Computed values

[HSE06] h-boron nitride [P6_3/mmc, hexagonal], magnesium–boron complex (Mg_B–B_N), at the measured lattice, charge 0, spin 1/2, about C1 symmetry, nucleus: B with 2 N at 1.42 to 1.47 Å and 1 B at 1.61 Å, 1.61 Å from the atom with the most spin, mean of 2 alike: quadrupole coupling eQVzz/h of ¹¹B = 3.98 MHz, field-gradient asymmetry η = 0.31, net spin on the atom (in its Voronoi cell) = 0.061 electrons, net s spin on the atom (in its PAW sphere) = -0.004 electrons, net p spin on the atom (in its PAW sphere) = 0.011 electrons